Computed values

compound; system; method; remark; ferroelectric switching energy barrier [meV per formula unit]; relative energy of the reversed state (initial state = 0, dopants not redistributed) [meV per formula unit]; spontaneous polarization P_s (half the switched charge along c) [μC/cm2]
wurtzite Al0.67Sc0.33N co-doped with Ti on 2.08% of cation sites and C on 2.08% of anion sites; zero external stress, single Al31Sc16TiCN47 SQS cell, concerted ferroelectric switching via layered hexagonal geometry; GGA-PBEsol; not checked against measurements; 46.8; 1.9; 105.6